interstitial oxygen in amorphous indium gallium zinc oxide (In:Ga:Zn = 1:1:2), avg. over sites / DD-PBE0 (remark: a learned potential made the glass; not checked against measurements; it may sooner change its charge at some sites; a lower hop is often missed) / lowest single-hop barrier (charge -2, the spare oxide ion moves on) 0.91 eV
interstitial H in amorphous In-Nb oxide (In:Nb = 5:1), mean over sites / DD-PBE0 (remark: a learned potential made the glass; not checked against measurements; only 4 of 12 sites gave a value; in r2SCAN it would probably ionise first at some sites) / ΔE‡ of the lowest-barrier hop from H on metal to hydroxyl, defect charge -1 0.96 eV
interstitial hydrogen in amorphous indium tin zinc oxide (In:Sn:Zn = 4:1:1), avg. over sites / HSE (remark: a learned potential made the glass; not checked against measurements; only 5 of 18 sites gave a value; in r2SCAN it would probably ionise first at some sites; a larger cell would probably lower r2SCAN's barrier at most sites) / ΔE‡ of the lowest-barrier hop from H on metal to hydroxyl, defect charge -1 0.84 eV
an O vacancy in amorphous In-Mg oxide (In:Mg = 5:1), mean over sites / r²SCAN (remark: a learned potential made the glass; not checked against measurements) / E<sub>m</sub>,min for one vacancy hop, q = +2 0.58 eV